Task: estimate the r2SCAN+rVV10 shifted to the HSE06 gap result for C2H5AgN2O5 (P21/c, no. 14).
Answer: long-wavelength index of refraction 1.73, high-frequency dielectric constant ε_∞ 2.99, refractive index at 589 nm 1.76, long-wavelength birefringence 0.146, optical birefringence at 589 nm 0.156 and Abbe number (ν_d) 37

Q: What does r2SCAN+U shifted to the HSE06 gap give for PbMn(PO4)2 (C2/m, no. 12)?
A: The long-wavelength index of refraction is 2.03, the high-frequency dielectric constant ε_∞ is 4.11, the refractive index at 589 nm is 2.12, the long-wavelength birefringence is 0.097, the optical birefringence at 589 nm is 0.139 and the Abbe number (ν_d) is 13.

Q: What does r2SCAN+rVV10 shifted to the HSE06 gap give for BaZnGeSe4 (Ama2)?
A: The long-wavelength index of refraction is 2.40, the high-frequency dielectric constant ε_∞ is 5.75, the refractive index at 589 nm is 2.55, the long-wavelength birefringence is 0.172, the optical birefringence at 589 nm is 0.214 and the optical absorption edge at 1 μm⁻¹ (direct transitions only) is 3.12 eV.

Task: estimate the r2SCAN shifted to the HSE06 gap result for AlPuO3 (Pm-3m, no. 221).
Answer: long-wavelength index of refraction 2.16, high-frequency dielectric constant ε_∞ 4.66, refractive index at 589 nm 2.27, Abbe number (ν_d) 7.3, optical absorption edge at 1 μm⁻¹ (direct transitions only) 2.80 eV and computed absorption edge offset above E_g 0.16 eV

Q: What does r2SCAN shifted to the HSE06 gap give for RhSb2 (P21/c, no. 14)?
A: The long-wavelength index of refraction is 5.28, the high-frequency dielectric constant ε_∞ is 27.9, the refractive index at 589 nm is 5.12, the long-wavelength birefringence is 0.240, the optical birefringence at 589 nm is 0.684 and the optical absorption edge at 1 μm⁻¹ (direct transitions only) is 0.64 eV.

Q: What does r2SCAN+rVV10 shifted to the HSE06 gap give for C30H32N2 (P-1, no. 2)?
A: The long-wavelength index of refraction is 1.74, the high-frequency dielectric constant ε_∞ is 3.01, the refractive index at 589 nm is 1.77, the long-wavelength birefringence is 0.160, the optical birefringence at 589 nm is 0.177 and the Abbe number (ν_d) is 28.

Q: What does r2SCAN shifted to the HSE06 gap give for Zr6Nb2O17 (C2, no. 5)?
A: The long-wavelength index of refraction is 2.26, the high-frequency dielectric constant ε_∞ is 5.12, the refractive index at 589 nm is 2.32, the long-wavelength birefringence is 0.072, the optical birefringence at 589 nm is 0.079 and the Abbe number (ν_d) is 32.

Task: estimate the r2SCAN+rVV10 shifted to the HSE06 gap result for Rb3TbY2S6 (C2/m, no. 12).
Answer: long-wavelength index of refraction 2.14, high-frequency dielectric constant ε_∞ 4.58, refractive index at 589 nm 2.24, long-wavelength birefringence 0.082, optical birefringence at 589 nm 0.102 and Abbe number (ν_d) 16

Q: What does r2SCAN+rVV10 shifted to the HSE06 gap give for Cs2NiRh2Se4 (Fmmm, no. 69)?
A: The long-wavelength index of refraction is 2.77, the high-frequency dielectric constant ε_∞ is 7.68, the refractive index at 589 nm is 2.70, the long-wavelength birefringence is 0.571, the optical birefringence at 589 nm is 0.248 and the optical absorption edge at 1 μm⁻¹ (direct transitions only) is 1.57 eV.

Q: What does r2SCAN+rVV10 shifted to the HSE06 gap give for RbSmTe2 (R-3m, no. 166)?
A: The long-wavelength index of refraction is 2.47, the high-frequency dielectric constant ε_∞ is 6.12, the refractive index at 589 nm is 2.78, the long-wavelength birefringence is 0.162, the optical birefringence at 589 nm is 0.296 and the optical absorption edge at 1 μm⁻¹ (direct transitions only) is 2.77 eV.

Q: What does r2SCAN+rVV10 shifted to the HSE06 gap give for Rb2TlNbCl6 (I4/m, no. 87)?
A: The long-wavelength index of refraction is 1.80, the high-frequency dielectric constant ε_∞ is 3.25, the refractive index at 589 nm is 1.83, the long-wavelength birefringence is 0.016, the optical birefringence at 589 nm is 0.062 and the optical absorption edge at 1 μm⁻¹ (direct transitions only) is 3.39 eV.

Task: estimate the r2SCAN+U shifted to the HSE06 gap result for O3-LiFeO2.
Answer: long-wavelength index of refraction 2.07, high-frequency dielectric constant ε_∞ 4.30, refractive index at 589 nm 2.15, long-wavelength birefringence 0.168, optical birefringence at 589 nm 0.204 and Abbe number (ν_d) 17
When LiFeO2 (phase not stated) is measured, the refractive index is 2.14 (at 589 nm).

Task: estimate the r2SCAN+rVV10 shifted to the HSE06 gap result for TlPdInCl6 (P312, no. 149).
Answer: long-wavelength index of refraction 1.93, high-frequency dielectric constant ε_∞ 3.74, refractive index at 589 nm 2.03, long-wavelength birefringence 0.010, optical birefringence at 589 nm 0.036 and optical absorption edge at 1 μm⁻¹ (direct transitions only) 2.48 eV

Q: What does r2SCAN+rVV10 shifted to the HSE06 gap give for SeI3 (C2/m, no. 12)?
A: The long-wavelength index of refraction is 3.02, the high-frequency dielectric constant ε_∞ is 9.12, the refractive index at 589 nm is 4.41, the long-wavelength birefringence is 1.620, the optical birefringence at 589 nm is 3.463 and the optical absorption edge at 1 μm⁻¹ (direct transitions only) is 2.14 eV.

Q: What does r2SCAN shifted to the HSE06 gap + spin-orbit coupling give for Bi2TaO5F (Pca21)?
A: The long-wavelength index of refraction is 2.27, the high-frequency dielectric constant ε_∞ is 5.14, the refractive index at 589 nm is 2.34, the long-wavelength birefringence is 0.115, the optical birefringence at 589 nm is 0.128 and the Abbe number (ν_d) is 23.

Q: What does r2SCAN shifted to the HSE06 gap give for Gd2O2Te (I4/mmm, no. 139)?
A: The long-wavelength index of refraction is 2.56, the high-frequency dielectric constant ε_∞ is 6.54, the refractive index at 589 nm is 2.77, the long-wavelength birefringence is 0.219, the optical birefringence at 589 nm is 0.333 and the optical absorption edge at 1 μm⁻¹ (direct transitions only) is 2.75 eV.